Calculated properties

Formula & System & Method & Remark & Result \\
\hline
the reaction SiHBr* → SiH* + Br* on Si-terminated tetragonal MoSi2(112) & - & harmonic transition-state theory on r²SCAN+rVV10//rev-vdW-DF2 & the same calculation in rev-vdW-DF2 missed its lab check on barriers & log10 k_fwd (s⁻¹) at 200 °C 10.1; log10 k_fwd (s⁻¹) at 300 °C 10.5; log10 k_fwd (s⁻¹) at 400 °C 10.8 \\
CHNH2* dissociation to CHNH* and H* on the Mo/N termination of β-Mo2N(001) & - & harmonic transition-state theory on optB88-vdW//rev-vdW-DF2 & the same calculation in rev-vdW-DF2 missed its lab check on barriers & log10 k_fwd (s⁻¹) at 200 °C 6.4; log10 k_fwd (s⁻¹) at 300 °C 7.6; log10 k_fwd (s⁻¹) at 400 °C 8.4; log10 of the reverse rate constant in s⁻¹ at 300 °C, per site at unit coverages 0.7 \\
reaction Hdmap* → dmap* + H* on Ni/Si-terminated NiSi(111) & Hdmap: 1-dimethylamino-2-propanol, dmap: 1-dimethylamino-2-propoxide & harmonic transition-state theory on rev-vdW-DF2 & this method missed its lab check on barriers & log10 k_fwd (s⁻¹) at 200 °C 9.3; log10 k_fwd (s⁻¹) at 300 °C 9.7; log10 k_fwd (s⁻¹) at 400 °C 10.0; log10 of the reverse rate constant in s⁻¹ at 300 °C, per site at unit coverages -2.5; log10 of the reactive sticking probability at 300 °C 0.0 \\
OC(O)C(O)O* → 2 CO2* on Cu(111) & - & harmonic transition-state theory on rev-vdW-DF2 & this method missed its lab check on barriers & log10 k_fwd (s⁻¹) at 200 °C 6.9; log10 k_fwd (s⁻¹) at 300 °C 8.3; log10 k_fwd (s⁻¹) at 400 °C 9.2; log10 of the reverse rate constant in s⁻¹ at 300 °C, per site at unit coverages -3.9 \\
the reaction CH2C(O)CHC(C)O* → CH2C(O)CHCO* + C* on Co(0001) & - & harmonic transition-state theory on r²SCAN+rVV10//rev-vdW-DF2 & the same calculation in rev-vdW-DF2 missed its lab check on barriers; its magnetic state may differ from rev-vdW-DF2's & log10 k_fwd (s⁻¹) at 200 °C -0.5; log10 k_fwd (s⁻¹) at 300 °C 2.0; log10 k_fwd (s⁻¹) at 400 °C 3.7; log10 of the reverse rate constant in s⁻¹ at 300 °C, per site at unit coverages 8.1 \\
CH2CHCHC* dissociation to CHCHCHC* + H* at the (111) surface of rhodium & - & harmonic transition-state theory on r²SCAN+rVV10//rev-vdW-DF2 & the same calculation in rev-vdW-DF2 missed its lab check on barriers; the slab's lower magnetic state isn't used & log10 k_fwd (s⁻¹) at 200 °C 8.1; log10 k_fwd (s⁻¹) at 300 °C 8.9; log10 k_fwd (s⁻¹) at 400 °C 9.5; log10 of the reverse rate constant in s⁻¹ at 300 °C, per site at unit coverages 6.7 \\
reaction Ti(CH3CH(CH3)O)4* + H* → Ti(CH3CH(CH3)O)3* + CH3CH(CH3)OH* on N/Ti-terminated TiN(100) & - & harmonic transition-state theory on RPBE//rev-vdW-DF2 & the saddle is only one stage's, and another may be higher; DFT didn't follow the whole path & log10 of the forward rate constant in s⁻¹ at 200 °C, per site at unit coverages 0.4; log10 of the forward rate constant in s⁻¹ at 300 °C, per site at unit coverages 2.9; log10 of the forward rate constant in s⁻¹ at 400 °C, per site at unit coverages 4.6; log10 of the reverse rate constant in s⁻¹ at 300 °C, per site at unit coverages 4.7 \\
CH3NH2* → CH3* + NH2* on Mo(110) & - & harmonic transition-state theory on RPBE//rev-vdW-DF2 & a lower path, on which other bonds change too, may exist; probably too high; only an estimate, as no saddle converged & log10 k_fwd (s⁻¹) at 200 °C -4.8; log10 k_fwd (s⁻¹) at 300 °C -1.8; log10 k_fwd (s⁻¹) at 400 °C 0.3; log10 of the reverse rate constant in s⁻¹ at 300 °C, per site at unit coverages -10.3; log10 of the reactive sticking probability at 300 °C -13.0 \\
dissociation of adsorbed CH3OH into adsorbed CH2OH and H on the Co/Si-terminated CoSi2(110) surface & - & harmonic transition-state theory on r²SCAN+rVV10//rev-vdW-DF2 & the same calculation in rev-vdW-DF2 missed its lab check on barriers & log10 k_fwd (s⁻¹) at 200 °C 1.5; log10 k_fwd (s⁻¹) at 300 °C 3.3; log10 k_fwd (s⁻¹) at 400 °C 4.6; log10 of the reverse rate constant in s⁻¹ at 300 °C, per site at unit coverages 3.0; log10 of the reactive sticking probability at 300 °C -6.5 \\
CHNC(CH3)NC* dissociation to CNC(CH3)NC* + H* at the (0001) surface of ruthenium & - & harmonic transition-state theory on optB88-vdW//rev-vdW-DF2 & the same calculation in rev-vdW-DF2 missed its lab check on barriers & log10 k_fwd (s⁻¹) at 200 °C 9.1; log10 k_fwd (s⁻¹) at 300 °C 9.8; log10 k_fwd (s⁻¹) at 400 °C 10.3; log10 of the reverse rate constant in s⁻¹ at 300 °C, per site at unit coverages 6.2 \\
Al(CH3)Br* fragmentation step giving AlBr* + CH3* on an Al3Sc(111) slab with an Al/Sc mixed termination & - & harmonic transition-state theory on rev-vdW-DF2 & this method missed its lab check on barriers & log10 k_fwd (s⁻¹) at 200 °C -0.1; log10 k_fwd (s⁻¹) at 300 °C 2.0; log10 k_fwd (s⁻¹) at 400 °C 3.5; log10 of the reverse rate constant in s⁻¹ at 300 °C, per site at unit coverages 6.1 \\
CH3CH* + O* → CH2CH* + OH* step on the (110) surface of W & - & harmonic transition-state theory on optB88-vdW//rev-vdW-DF2 & the same calculation in rev-vdW-DF2 missed its lab check on barriers & log10 of the forward rate constant in s⁻¹ at 200 °C, per site at unit coverages -1.3; log10 of the forward rate constant in s⁻¹ at 300 °C, per site at unit coverages 1.2; log10 of the forward rate constant in s⁻¹ at 400 °C, per site at unit coverages 3.0; log10 of the reverse rate constant in s⁻¹ at 300 °C, per site at unit coverages 5.6 \\
reaction Ta((CH3)3CN)(N(CH3)2)(NH)* → Ta((CH3)3CN)(N(CH3)2)* + NH* on N-terminated ε-TaN(10-11) & - & harmonic transition-state theory on r²SCAN+rVV10//rev-vdW-DF2 & the same calculation in rev-vdW-DF2 missed its lab check on barriers & log10 k_fwd (s⁻¹) at 200 °C 0.9; log10 k_fwd (s⁻¹) at 300 °C 2.9; log10 k_fwd (s⁻¹) at 400 °C 4.4; log10 of the reverse rate constant in s⁻¹ at 300 °C, per site at unit coverages 5.0 \\
elementary step RuO3(OH)(ads) + H(ads) → RuO3(ads) + H2O(ads) on CsCl-type RuSi(110) with Ru/Si termination & - & harmonic transition-state theory on RPBE//rev-vdW-DF2 & the saddle is only one stage's, and another may be higher; DFT didn't follow the whole path; a reactant or product has no intact minimum & log10 of the forward rate constant in s⁻¹ at 200 °C, per site at unit coverages -6.0; log10 of the forward rate constant in s⁻¹ at 300 °C, per site at unit coverages -2.6; log10 of the forward rate constant in s⁻¹ at 400 °C, per site at unit coverages -0.2 \\
reaction Ti(CH3CH(CH3)O)4* → Ti(CH3CH(CH3)O)3(CH3C(CH3)O)* + H* on Al-terminated Al3Ti(110) & - & harmonic transition-state theory on optB88-vdW//rev-vdW-DF2 & the same calculation in rev-vdW-DF2 missed its lab check on barriers & log10 k_fwd (s⁻¹) at 200 °C -3.3; log10 k_fwd (s⁻¹) at 300 °C -0.3; log10 k_fwd (s⁻¹) at 400 °C 1.7; log10 of the reactive sticking probability at 300 °C 0.0 \\
surface reaction Al(CH3CH(CH2)CH3)2Br(ads) → Al(CH3CH(CH2)CH3)Br(ads) + CH3CH(CH2)CH3(ads) on γ-TiAl(110) with Al termination & - & harmonic transition-state theory on optB88-vdW//rev-vdW-DF2 & the same calculation in rev-vdW-DF2 missed its lab check on barriers & log10 k_fwd (s⁻¹) at 200 °C 12.2; log10 k_fwd (s⁻¹) at 300 °C 12.3; log10 k_fwd (s⁻¹) at 400 °C 12.4; log10 of the reverse rate constant in s⁻¹ at 300 °C, per site at unit coverages 10.0; log10 of the reactive sticking probability at 300 °C 0.0 \\